Simulation summary

When a Zn atom (bonded to 5 O at 1.99 to 2.23 Å) in amorphous gallium zinc oxide with an atomic Ga:Zn ratio of 1:2 (undefected host, quenched structure no. 4) is calculated with r²SCAN with semicore states (remark: such values missed their lab check; a learned potential made the glass), the quadrupole coupling C_Q of ⁶⁷Zn is 16.9 MHz.
When a Zn atom (bonded to 4 O at 1.92 to 2.04 Å) in amorphous indium gallium zinc oxide with an atomic ratio of In:Ga:Zn = 2:1:3 (undefected host, quenched structure no. 6) is calculated with LAK on r²SCAN geometries (remark: such values missed their lab check; a learned potential made the glass), the quadrupole coupling C_Q of ⁶⁷Zn is -17.2 MHz.
When a Zn atom (bonded to 3 O at 1.86 to 2.02 Å) in amorphous gallium zinc oxide with an atomic Ga:Zn ratio of 1:5 (undefected host, quenched structure no. 4) is calculated with LAK on r²SCAN geometries (remark: such values missed their lab check; a learned potential made the glass; the sign means little, as η is near 1), the quadrupole coupling C_Q of ⁶⁷Zn is 40.8 MHz.
We ran r²SCAN with semicore states on a Zn atom (bonded to 4 O at 1.92 to 2.05 Å) in amorphous indium gallium zinc oxide with an atomic ratio of In:Ga:Zn = 1:3:6 (undefected host, quenched structure no. 8) (remark: such values missed their lab check; a learned potential made the glass) and found that its quadrupole coupling C_Q of ⁶⁷Zn is 17.6 MHz.